Computed values

a V_O centre in the near-interface region of the SiO₂/4H-SiC(1-100) system (4.6 Å into the amorphous SiO2 from interface 2, at a site bonded to 2 Si) was studied in HSE06 (remark: one site in one model; shallow levels aren't counted), where its thermodynamically stable charge state with E_F at the 4H-SiC valence band maximum equals 2 e and its thermodynamically stable charge state with the Fermi level at the 4H-SiC CBM equals 0.00 e.